Simulation summary

Compound; Space group; System; Functional; Remark; Surface energy per unit area [J/m²]
BaCu2SnSe4; P3121; (10-11) surface; r²SCAN; may be polar; 0.43
(211)-oriented tetragonal Ga2CuTi surface; P4/mmm; -; r²SCAN; -; 1.77